Computed values

According to SevenNet-0 (machine-learned potential), CaMgSi₂N₄ [I-4, tetragonal] has a C44 of 104.6 GPa, a ν_H of 0.306, an isotropic aggregate V_P of 8.425 km s⁻¹, an isotropic aggregate V_S of 4.455 km s⁻¹ and a θ_D^el of 655.0 K. At the AM05 level, TiNb₂C₂ [Immm, orthorhombic] shows a theoretical E_g of 0.00 eV. According to PET-OMAD-S (machine-learned potential), monoclinic magnesium tungstate (-1% biaxial strain in the (001) plane) (remark: without LO-TO splitting) has a top zone-centre optical mode of 906 1/cm. Experiment gives unstrained MgWO4 (wolframite, P2/c) a highest zone-centre phonon of 916.8 cm⁻¹ (highest Raman-active mode (Ag); infrared modes not listed, Raman spectroscopy). According to TM, SrSiO₃ (strontium metasilicate) [Pm-3m, cubic] (+3% uniaxial strain along [110], other dimensions held) has a ΔE vs. the undeformed cell of 12.18 meV/atom and a uniaxial stress (tension positive) of 12.97 GPa. At the HSE06 level, ZnPbSn₂P₃Sb [P1, triclinic] (-1% biaxial strain in the (100) plane) shows a volume per atom of 27.2 Å^3/atom. At the PBEsol level, TiMoCAs [P-6m2, hexagonal] (remark: without LO-TO splitting) shows a top zone-centre optical mode of 641 1/cm. At the MACE-MPA-0 (machine-learned potential) level, MgAl₂SnO₆ [R3, rhombohedral] (+1.5% biaxial strain in the (0001) plane, other dimensions held) shows a ΔE vs. the undeformed cell of 6.468 meV/atom and a direction-averaged in-plane stress σ_ip (positive for tension) of 6.659 GPa. According to PET-OMat-S (machine-learned potential), TaTiMo₂ [Cmmm, orthorhombic] has a K_0 of 191 GPa. At the PET-OMAD-S (machine-learned potential) level, Nb (niobium) [Fddd, orthorhombic] (remark: without LO-TO splitting) shows a top zone-centre optical mode of 205 1/cm. According to HSE06, Cd4SSeTe2 [Pmm2] has a heat of formation of -0.48 eV/atom. At the LDA level, BaSrCu₂As₂ [P-3m1, trigonal] (on the lattice of BaSrPt2As2) shows a theoretical E_g of 0.00 eV. At the PET-OMat-S (machine-learned potential) level, HgZnCdSe₃ [Cc, monoclinic] (-2% uniaxial strain along [010]) shows a volume per atom of 27.7 Å^3/atom.